Simulation summary

crystal	symmetry	method	a [angstrom]	cell parameter along the c axis [angstrom]	density [g cm⁻³]	avg. NN distance rNN [angstrom]	longest N–X distance (X = first-shell neighbor) [angstrom]
ZnGeN2	P3m1, trigonal	PBEsol	3.172	5.289	5.982	1.874	2.075